Calculated properties

| Crystal | Space group | System | Theory | Remark | Result |
|---|---|---|---|---|---|
| gaseous PdOCl | - | name: chlorooxopalladium | binary-encounter-Bethe (BEB) theory on G0W0 levels//ωB97X-D3(BJ) | not checked against measurements | total electron-impact ionization cross section at 100 eV 10.2 Å²; total electron-impact ionization cross section at 200 eV 8.46 Å²; total electron-impact ionization cross section at 500 eV 5.17 Å²; total electron-impact ionization cross section at 1000 eV 3.19 Å² |
| silicon (100) surface in the 2×1 reconstruction with one bromine atom bonded to each dimer atom | - | surface Si atom (bonded to 3 Si, and to C of the adsorbate; 2.0 Å below the adsorbate-free surface's top heavy atom) beside reacted AlMe2Cl (split into CH3AlBrCl (with Br from the slab, with no bond to the surface) and CH3 (on Si)), at a coverage of 0.85/nm² | r2SCAN on r2SCAN+rVV10 geometries | other products may be lower | Bader charge of Si (ground state) 0.99 e; Bader charge of Si (with the core hole, counting its charge) -0.62 e |
| diffusion of the interstitial B along the Σ5 (310)[001] symmetric tilt grain boundary in fluorite NiSi2 | - | - | RPBE | not checked against measurements; a path might leave an antisite behind | migration barrier (along [1-30]) 1.84 eV |
| amorphous multicomponent oxide with In, Ga and Zn cations in a mole ratio of 5:1:3 | - | In atom (bonded to 5 O; 3.66 Å from the defect) at an O vacancy holding one H (charge +1; as H on metal; the missing O was bonded to 2 In and 2 Zn; nearest metals In at 1.9 Å, Zn at 2.0 Å, Zn at 2.4 Å, In at 2.6 Å and Ga at 3.5 Å) | DFT (r2SCAN) | not checked against measurements; a learned potential made the glass; without the cell's charged background, about 0.2 eV higher per unit of positive charge; with the core hole its sign may differ | initial-state In 1s binding-energy shift (relative to its element's mean in the defect-free film) 0.03 eV; initial-state In 1s binding-energy shift (relative to the same atom without the defect) -0.05 eV |
| the first transition state in the aqueous cleavage of the Si-H bond of SiH(SiH3)(OH)-H (a cluster model of silicon) by HF2⁻ | - | 3 further explicit waters, etchant at 1 mol/L, associative path; at this point: Si-F forms | ωB97M-V/SMD//B3LYP-D4 | - | Si-H Wiberg bond order (bond to the leaving group) 0.86; intrinsic atomic orbital charge on the central Si 0.88 e; intrinsic atomic orbital charge on the leaving H -0.23 e; Si-F Wiberg bond order (forming bond) 0.14 |
| Ta | Im-3m, #229 | H interstitial at a ⟨100⟩ edge dislocation, ⟨100⟩(011) slip system, dislocation line along ⟨011⟩, one defect every 9.3 Å along the dislocation | RPBE on PBEsol geometries | the same calculation in r2SCAN missed its lab check | binding energy to the dislocation (positive if they attract) 0.27 eV |
| a shorted capacitor of tetragonal (P4mm) BaTiO3 (001) on SrO-ended SrRuO3(001) and under Pd(001) | - | 17 cation planes thick, ending in TiO2, cubic perovskite SrRuO3 and fcc Pd strained to fit the film, abrupt single-domain model, polarized away from the top interface, reached by spontaneous reversal from the opposite polarity | r2SCAN+rVV10 | not checked against measurements | out-of-plane strain in the film's middle (relative to the bulk at the same in-plane lattice) -0.4 %; mean out-of-plane polar cation-anion offset in the bulk 0.14 Å |
| amorphous Hf2Si2O5N2 | - | one H2O molecule | r2SCAN on r2SCAN+rVV10 geometries | not checked against measurements; a learned potential made the glass; for the intact gas, which may also react with the glass; may be too low, as a cell with no path isn't counted; in some cells the gas reacts beyond the saddle, or a lower path may be missing | barrier to permeation (highest point of the easiest path through the glass, relative to the free gas, median over 4 cells) 2.05 eV; barrier to diffusion (highest point of the easiest path through the glass, relative to the lowest site, median over 4 cells) 2.91 eV |
| amorphous ternary oxide containing indium and gallium in a mole ratio of 1 to 1 | - | hydroxyl's H at interstitial H (charge -1; with two electrons trapped on metals) | LAK on r2SCAN geometries | such values missed their lab check, which had only other elements; a learned potential made the glass; some sites may ionize in a larger cell; some sites aren't minima in HSE06; most sites include a lasting rearrangement of the glass; most sites are probably less stable than at charge +1 | size of the quadrupole coupling C_Q of ²H (mean over 32 sites) 0.226 MHz; size of the quadrupole coupling C_Q of ²H (lowest of 32 sites) 0.140 MHz; size of the quadrupole coupling C_Q of ²H (highest of 32 sites) 0.291 MHz; scatter (1σ) of the size of the quadrupole coupling C_Q of ²H (over 32 sites) 0.046 MHz; size of the quadrupole coupling C_Q of ²H (mean over the 3 sites where its O is bonded to 2 Ga) 0.187 MHz; size of the quadrupole coupling C_Q of ²H (mean over the 9 sites where its O is bonded to 2 In and 1 Ga) 0.239 MHz |
| the reaction Ti(CH3)Cl3* → Ti(CH2)Cl3* + H* on Al-terminated γ-TiAl(110) precovered with 3.7 CH3CH(CH2)CH3 per nm² | - | 1.37 nm² cell | r2SCAN+rVV10//rev-vdW-DF2 | the same calculation in rev-vdW-DF2 missed its lab check on clean surfaces' barriers; the barrier may be too high, as the path starts above the reactants' lowest state; the surface itself rearranges; the layer rearranges into a higher form than its reference, and a lower one may exist; may include a further rebuilding of the surface; the slab's lower magnetic state isn't used | energy of the transition state less that on the clean surface, both relative to the gas 1.10 eV |
| 3C-SiC | - | Si-site Y, charge state +1, 2 unpaired electrons | DFT (r2SCAN) | - | on-site force constant of Y (softest direction) 15.6 eV/Å²; on-site force constant of Y (intermediate direction) 17.1 eV/Å²; on-site force constant of Y (stiffest direction) 18.7 eV/Å² |
| amorphous In-Ga-Zn oxide (In:Ga:Zn = 1:2:1) | - | In atom (neighbours O at 2.10, 2.15, 2.15, 2.18, 2.20 and 2.27 Å; nearest metal In at 3.17 Å; 4.59 Å from the defect) at an O vacancy holding one H (charge 0; as H on metal; the missing O was bonded to 1 In, 2 Ga and 1 Zn; nearest metals Ga at 1.8 Å, In at 1.9 Å, Zn at 2.6 Å, Ga at 2.6 Å and In at 3.6 Å) | DFT (r2SCAN) | a learned potential made the glass; this form is never the stable one in HSE06 | net s spin on the atom (in its PAW sphere) 0.003 electrons; net p spin on the atom (in its PAW sphere) 0.002 electrons; net d spin on the atom (in its PAW sphere) 0.001 electrons |
| reaction SiH3CH3* → SiH2CH3* + H* on Si-terminated tetragonal MoSi2(112) precovered with 3.6 (Cp) per nm² | - | A = 1.65 nm² | rev-vdW-DF2 | not checked against measurements; the layer rearranges into a higher form than its reference, and a lower one may exist; the search may have missed a lower arrangement of the layer | reaction energy (each species adsorbed separately) 0.00 eV |
| amorphous SiO2 with 4.1 OH/nm² | - | reaction O-H* + O-ZnCl* → (O)2Zn* + HCl (later ligand exchange; following O-H* + ZnCl2 → O-ZnCl* + HCl; the grafted Zn is bonded to one O and one OH of the surface), surface supercell of 1.45 nm² | RPBE//r2SCAN+rVV10 | not checked against measurements; one patch of a glass that a learned potential made | reaction energy (to the separated products, at the best site found) 1.63 eV |
| Si-terminated MnP-type RhSi(011) (axes b < a < c) precovered with 20.2 Rh per nm² with adsorbed atomic I | - | A = 1.58 nm² | rev-vdW-DF2 | this method missed its lab check on clean surfaces | adsorption energy (negative if bound) -3.65 eV; change in adsorption energy from the clean surface (positive if weaker) -1.08 eV |
| hexagonal GeO2 | - | Fe_i migration, path: the lowest for long-range travel along one line, charge +3 | hybrid DFT (HSE06) | the supercell may bias an open shell's anisotropy; not checked against measurements | slope of the migration barrier with tensile biaxial strain in the (001) plane -61 meV/%; slope of the migration barrier with tensile strain under uniaxial stress along [100] (minimum over orientations) -44 meV/%; slope of the migration barrier with tensile strain under uniaxial stress along [100] (maximum over orientations) 10 meV/% |